Calculated properties

r2SCAN predicts that the •C≡Si3 defect near the interface of SiO2 on polar-face 4H-SiC in model 3 (0.8 Å into the 4H-SiC from interface 2, the C face, (000-1), of 4H-SiC against SiO2, total charge 0, reaction: C• + H2 → C-H + H) (remark: one path at one site in one model; the same calculation in HSE06 missed its lab check) has an energy of the initial state with respect to the neutral dangling bond plus free H2 of 0.20 eV, a transition-state energy, ETS, with the bare neutral dangling bond and H2 in the gas phase as the energy zero of 0.82 eV, an EFS − E(DB⁰) − E(H2, gas) of 0.34 eV and a ΔE(∞), reactants and products each at infinite separation of 0.35 eV.
HSE06 gives a Si dangling bond (backed by two Si and one Ge, a model of the Pb1 centre) near the interface of SiO2 on strained Si0.75Ge0.25(001), lattice-matched in-plane to Si (1.0 Å into the Si0.75Ge0.25 from interface 1, total charge 0, reaction: Si• + H2 → Si-H + H) (remark: one path at one site in one model; this method missed its lab check) an energy of the initial state with respect to the neutral dangling bond plus free H2 of 0.17 eV, a transition-state energy, ETS, with the bare neutral dangling bond and H2 in the gas phase as the energy zero of 1.39 eV, an EFS − E(DB⁰) − E(H2, gas) of 1.23 eV and a ΔE(∞), reactants and products each at infinite separation of 1.21 eV.
r2SCAN gives a Si DB with three O nearest neighbours near the Si(001)/SiO2 interface (model #4) (3.8 Å into the amorphous SiO2 from interface 1, total charge 0, reaction: Si• + H2 → Si-H + H) (remark: one path at one site in one model; the same calculation in HSE06 missed its lab check) an energy of the initial state with respect to the neutral dangling bond plus free H2 of 0.10 eV, a transition-state energy, ETS, with the bare neutral dangling bond and H2 in the gas phase as the energy zero of 0.50 eV, an EFS − E(DB⁰) − E(H2, gas) of 0.39 eV and a ΔE(∞), reactants and products each at infinite separation of 0.39 eV.
r2SCAN+rVV10 gives a Si dangling bond (backed by two Si and one O) near the interface of HfO2/SiO2 on Si(001) (0.6 Å into the Si from interface 1, the upper (001) face of Si against SiO2, total charge 0, reaction: Si• + H2 → Si-H + H) (remark: one path at one site in one model; the released atom ends up bonded, not free; the same calculation in HSE06 missed its lab check) an energy of the initial state with respect to the neutral dangling bond plus free H2 of -0.35 eV, a transition-state energy, ETS, with the bare neutral dangling bond and H2 in the gas phase as the energy zero of 0.82 eV, an EFS − E(DB⁰) − E(H2, gas) of 0.13 eV and a ΔE(∞), reactants and products each at infinite separation of 1.09 eV.
r2SCAN+rVV10 predicts that an unsaturated bond on a Ga atom bonded to three As atoms, close to the interface of HfO2 on GaAs(110) (1.0 Å into the GaAs from interface 2, the lower (110) face of GaAs against HfO2, total charge 0, reaction: Ga• + H2 → Ga-H + H) (remark: one path at one site in one model; the released atom ends up bonded, not free; not checked against measurements) has an energy of the initial state with respect to the neutral dangling bond plus free H2 of 0.19 eV, a transition-state energy, ETS, with the bare neutral dangling bond and H2 in the gas phase as the energy zero of 0.72 eV, an EFS − E(DB⁰) − E(H2, gas) of 0.16 eV and a ΔE(∞), reactants and products each at infinite separation of 1.54 eV.
r2SCAN+rVV10 gives a germanium dangling bond with two Si back-bonds and one Ge back-bond near the SiO2/Si0.5Ge0.5(001) interface, Si0.5Ge0.5 relaxed (1.4 Å into the Si0.5Ge0.5 from interface 1, total charge 0, reaction: Ge• + H2 → Ge-H + H) (remark: one path at one site in one model; the released atom ends up bonded, not free; the same calculation in HSE06 missed its lab check) an energy of the initial state with respect to the neutral dangling bond plus free H2 of 0.09 eV, a transition-state energy, ETS, with the bare neutral dangling bond and H2 in the gas phase as the energy zero of 1.40 eV, an EFS − E(DB⁰) − E(H2, gas) of 0.49 eV and a ΔE(∞), reactants and products each at infinite separation of 1.54 eV.
LC-ωPBE gives a Si DB backed by three N atoms near the interface of Si3N4 with the polar faces of GaN (5.1 Å into the amorphous Si3N4 from interface 2, the N face, (000-1), of GaN against Si3N4, total charge 0, reaction: Si• + H2 → Si-H + H) (remark: one path at one site in one model; not checked against measurements) an energy of the initial state with respect to the neutral dangling bond plus free H2 of 0.41 eV, a transition-state energy, ETS, with the bare neutral dangling bond and H2 in the gas phase as the energy zero of 0.85 eV, an EFS − E(DB⁰) − E(H2, gas) of 0.61 eV and a ΔE(∞), reactants and products each at infinite separation of 0.42 eV.
RPBE gives a Ge dangling bond (backed by two O and one Ge) near the interface of GeO2 on Ge(001) (model 2) (1.1 Å into the amorphous GeO2 from interface 1, total charge 0, reaction: Ge• + H2 → Ge-H + H) (remark: one path at one site in one model; not checked against measurements) an energy of the initial state with respect to the neutral dangling bond plus free H2 of 0.37 eV, a transition-state energy, ETS, with the bare neutral dangling bond and H2 in the gas phase as the energy zero of 1.93 eV and a ΔE(∞), reactants and products each at infinite separation of 1.67 eV.